Simulation summary

ScSbS3 [P2_1/m, monoclinic] by r2SCAN+rVV10 → volume per atom 23.2 Å3/atom
BaCuO2 [Cmcm, orthorhombic] by r²SCAN → volume per atom 16.5 Å3/atom